First-principles data

According to r²SCAN, Mg migration by the vacancy mechanism in Y2O3 (bixbyite, on Y's site, paired with a vacancy of Y, charge -4) (remark: The guest and the vacancy have formal charges of one sign, so they may repel, and be kept together only by the definition; this method missed its lab check) has a migration energy for three-dimensional diffusion of 2.31 eV.
At the r²SCAN with HSE06 band edges level, antisite Sn on the Ba sublattice in Ba6SnNb4O18 (R-3m) (site 6c at 0 0 0.09) (remark: further charges may be stable) shows a zero-phonon line energy E_ZPL for capture of an electron by the defect with charge +2 of 2.73 eV, a reorganization energy for electron capture by the q = +2 defect of 1.45 eV, an avg. phonon energy (e⁻ capture at q = +2) of 52 meV, a lower limit of the Huang-Rhys parameter for electron capture at q = +2 of 28.1, a classical electron capture barrier for charge state +2 of 0.28 eV and an Eem (radiative e⁻ capture, initial charge +2) of 1.28 eV.
At the r²SCAN+U level, InMoO4 (P21/c) shows a magnetic moment per atom of 0.17 μ_B/atom.
According to r²SCAN, the (10-10) surface plane of Ba3CaIr2O9 (P-3m1) (BaCaO-terminated, with 2 O beneath) has a work function of 1.32 eV.
At the DD-RSH-CAM level, B incorporated on the Si sublattice in silicon diselenide (P21/c) (site 4e at 0.36 0.2 0.36) shows a trap level Et − Ev (0/+) of 0.78 eV, a trap depth Ec − Et (0/+) of 3.08 eV, a trap level Et − Ev (−/0) of 1.22 eV and a trap depth Ec − Et (−/0) of 2.64 eV.
At the HSE level, the (100) surface plane of copper(II) iodate (P21/m) (O-terminated, with I and 4 O beneath, from the bulk band edges) shows an electron affinity χ of 4.90 eV.
At the r²SCAN level, the (110) surface of NaYO2 (C2/c) (ending in Na over O, from the bulk band edges) shows an electron affinity χ of -0.36 eV.
According to r²SCAN with HSE06 band edges, a vacant S site in La3ZnAlS7 (P63) (site 6c at 0.1 0.58 0.27, in the growth that favours it most) (remark: further charges may be stable) has a ΔEf(q = +2) with the Fermi energy at the VBM of -2.30 eV, a ΔEf(q = +1) with the Fermi energy at the VBM of -0.13 eV and a ΔEf(q = 0) with the Fermi energy at the VBM of 1.91 eV.
At the r²SCAN+rVV10 level, a neutral vacant S site in AsS2 (P21) (site 2a at 0.36 0.79 0.69, S-rich) shows an unrelaxed E_form of 1.51 eV and a variation of the total magnetic moment of 0.0 μ_B.
According to r²SCAN, the (100) surface plane of Ba3GeO5 (P4/ncc) (Ba-terminated, with O beneath) has an E_surf of 0.74 J/m2.
At the r²SCAN level, the (01-1) surface of CuCr2O6 (P-1) (ending in O over Cr, from the bulk band edges) shows an ionization potential (IP) of 6.54 eV.
At the DD-RSH-CAM level, Hf on Si's site in Na2HfSi2O7 (P-1) (site 2i at 0.19 0.56 0.66) shows a trap level Et − Ev (+/2+) of 1.89 eV, a trap depth Ec − Et (+/2+) of 6.90 eV, a trap level Et − Ev (0/+) of 2.32 eV, a trap depth Ec − Et (0/+) of 6.47 eV, a trap level Et − Ev (−/0) of 8.17 eV and a trap depth Ec − Et (−/0) of 0.62 eV.
At the r²SCAN with HSE06 band edges level, Zr incorporated on the La sublattice in La6MoO12 (R-3) (in the growth that favours it most) (remark: further charges may be stable) shows a ΔEf(q = +1) with the Fermi energy at the VBM of -1.79 eV and a ΔEf(q = 0) with the Fermi energy at the VBM of 0.91 eV.
At the HSE level, an O interstitial in YSc3O6 (Ia-3) shows a zero-phonon line energy E_ZPL for capture of an electron by the defect with charge +1 of 4.57 eV, a reorganization energy for electron capture by the q = +1 defect of 1.37 eV, an avg. phonon energy (e⁻ capture at q = +1) of 101 meV, a lower limit of the Huang-Rhys parameter for electron capture at q = +1 of 13.5, a classical electron capture barrier for charge state +1 of 1.86 eV and an Eem (radiative e⁻ capture, initial charge +1) of 3.20 eV.
At the r²SCAN level, the (105) surface plane of ordered MgSe0.8S0.2 (Immm) (Mg5Se4S-terminated, with Mg5Se4S beneath) shows an unoccupied surface-state depth (Ec − Ess) of 0.12 eV and a direction-averaged surface stress (tensile positive) of 1.5 N/m.
At the r²SCAN level, a dilute Mn impurity in theta-tantalum nitride (P-6m2) (remark: it replaces Ta) shows a heat of solution ΔH_sol at the solubility limit of 0.70 eV, a solute-induced volume change of -2.1 Å³ per solute atom and a solute magnetic moment of 3.3 μ_B.
According to r²SCAN with HSE06 band edges, S incorporated on the As sublattice in rhodium diarsenide (P21/c) (site 4e at 0.16 0.13 0.82) (remark: further charges may be stable) has a trap level Et − Ev (0/+) of 0.63 eV and a trap depth Ec − Et (0/+) of 0.09 eV.
According to r²SCAN+rVV10, a neutral vacant Sn site in cadmium tin phosphide chalcopyrite (Sn-rich) (remark: ends as P on Sn's site beside a vacancy of P) has a variation of the total magnetic moment of 0.0 μ_B.
According to HSE, N incorporated on the O sublattice in olivine-type calcium orthogermanate (site 4c at 0.41 0.25 0.26) has a ZPL position for hole capture by a center of charge -1 of 2.83 eV, a Franck-Condon shift dFC for capture of a hole by a center of charge -1 of 1.09 eV, a mean phonon energy ħω for hole capture at q = -1 of 60 meV, a lower-bound estimate of the Huang–Rhys parameter S for hole trapping in charge state -1 of 18.2, a classical barrier for nonradiative hole capture in charge state -1 of 0.69 eV and a vertical emission energy for radiative hole capture by the -1 state of 1.74 eV.
According to r²SCAN, a self-trapped hole in HgZnS2 (P-4m2) (remark: no self-trapped carrier was found) has a trapping energy of 0.00 eV.
At the r²SCAN level, the (01-12) surface plane of rhodium trifluoride (R-3c) (terminated by a half-occupied layer of F, with F and Rh beneath) shows an E_surf of 1.05 J/m2.
At the r²SCAN with HSE06 band edges level, an Y interstitial in tetragonal yttrium oxyfluoride (P4/nmm) (in the growth that favours it most) shows a ΔEf(q = +3) with the Fermi energy at the VBM of -7.63 eV, a ΔEf(q = +2) with the Fermi energy at the VBM of -3.95 eV, a ΔEf(q = +1) with the Fermi energy at the VBM of 0.23 eV, a ΔEf(q = 0) with the Fermi energy at the VBM of 5.58 eV and a ΔEf(q = -1) with the Fermi energy at the VBM of 11.26 eV.
At the r²SCAN+rVV10 level, a randomly substituted solid solution of HgxGe1−xTe (x = 0.633) (F-43m) (remark: The cell didn't keep the structure that is given, since its atoms moved up to 1.7 Å from their sites and it was strained by 25%, so its values are those of a distorted form) shows a mean atomic volume of 31.8 A^3/atom.
At the r²SCAN with HSE06 band edges level, a vacant Ta site in ordered LiTa0.75Nb0.25O3 (R3) (site 3a at 0 0 0.39, in the growth that favours it most) shows a midgap formation energy of 5.28 eV.